{"compound": "slab model of the orthorhombic Pca21 ZrO2 (011) surface (free-standing, 4 cation layers)", "system": "polar axis c, bare, faces named by its polarization as cut", "method": "r2SCAN+rVV10", "remark": "not checked against measurements; the film left that phase as it relaxed, and what it became depends on the search", "average bond length of 3-fold coordinated O at the negative polar surface [Å]": 2.15, "average Bader charge of 3-fold cation-coordinated oxygen at the negatively polarized surface [e]": -1.31}
{"compound": "free-standing (101) slab of tetragonal (P42/nmc) Hf0.5Zr0.5O2 with 5 cation layers", "system": "indexed on a 3.6 × 3.6 × 5.2 Å cell, Hf and Zr in alternate planes, with 6 H2O taken up on each face per 45 Å² cell", "method": "r2SCAN+rVV10", "remark": "not checked against measurements; some molecules are loosely bound and turn easily; sensitive to the arrangement of H", "average bond length d_avg of O coordinated to 3 metal atoms at the surface with lower E_vac [Å]": 2.08, "Bader charge averaged over O sites bound to 3 cations on the face of lower vacuum level [e]": -1.29, "average bond length d_avg of O coordinated to 4 metal atoms at the surface with lower E_vac [Å]": 2.24, "Bader charge averaged over O sites bound to 4 cations on the face of lower vacuum level [e]": -1.33, "mean bond length of OH with 1 nearest-neighbour cation at the face of lower vacuum energy [Å]": 2.11, "average net Bader charge of OH with 1 cation neighbor at the lower-vacuum-level surface [e]": -0.69}
{"compound": "a free-standing (111) film of 5 cation layers cut from cubic P-43m HfO2", "system": "with 2 × (O replaced by NH) on each face per 44 Å² cell", "method": "r2SCAN+rVV10", "remark": "not checked against measurements; the film left that phase as it relaxed, and what it became depends on the search; sensitive to the arrangement of H", "average bond length d_avg of O coordinated to 3 metal atoms at the surface with higher E_vac [Å]": 2.14, "average Bader charge of 3-fold cation-coordinated oxygen at the higher-vacuum-level surface [e]": -1.33, "average bond length d_avg of O coordinated to 4 metal atoms at the surface with higher E_vac [Å]": 2.20, "average Bader charge of 4-fold cation-coordinated oxygen at the higher-vacuum-level surface [e]": -1.32}